Task: estimate the HSE06 result for Cs2SrCdCl6 (space group Fm-3m) (+1.6% biaxial strain in the (110) plane, other dimensions held).
Answer: theoretical smallest direct gap 5.379 eV, energy relative to the unstrained cell 3.072 meV/atom and mean in-plane stress, positive in tension 0.893 GPa